Calculated properties

Crystal & Case & Functional & Remark & Br 3d5/2 BE shift, initial-state part (adsorbate-free surface WF added, reference: Br bonded to Si in gas-phase SiBr4) [eV] \\
\hline
pristine molybdenum (110) substrate & Br atom (in BrSi; bonded to Si) of reacted SiBr4 (split into BrSi (on Mo) and 3 × Br (on Mo)), coverage 0.89 per nm² & r2SCAN ΔSCF on r2SCAN+rVV10 geometries & not checked against measurements; other products may be lower & -0.62 \\